Simulation summary

Compound  Space group  Method  Result
RhPdPb4  I422  r2SCAN+rVV10  calculated density 12.82 g/cm3; energy relative to the most stable decomposition products 9 meV per atom; energy of cohesion 3.94 eV per atom; electronic density of states at the Fermi level N(EF) 0.51 per eV per atom
Li5AlCl8  Cmmm  r2SCAN+rVV10  volume per atom 18.4 A^3/atom